DFT results

## V_O + N near the interface of a-Al2O3 on a-InGaZnO4, 2.4 angstroms inside the InGaZnO4 (amorphous) from interface 1
TASK results
remark: one site in one model; shallow levels aren't counted; includes a wider rearrangement of the stack; a more oxidized form may be more stable
most stable defect charge state with the Fermi energy at the amorphous InGaZnO4 valence-band edge: 5 e

## Hf-site Ga near the a-HfO2/a-InGaZnO4 interface, within a-HfO2, 0.6 Å beyond interface 2, first shell of 8 O
TASK results
remark: one site in one model; shallow levels aren't counted
most stable defect charge state with the Fermi energy at the amorphous InGaZnO4 valence-band edge: 1 e
equilibrium charge state at E_F = E_C in a-InGaZnO4: -1 e

## Si-site In near the a-SiO2/a-InGaZnO4 interface, within a-SiO2, 2.1 Å beyond interface 1, first shell of 4 O
TASK results
remark: one site in one model; shallow levels aren't counted; includes a wider rearrangement of the stack; its depth differs with its charge
most stable defect charge state with the Fermi energy at the amorphous InGaZnO4 valence-band edge: 1 e
equilibrium charge state at E_F = E_C in a-InGaZnO4: -1 e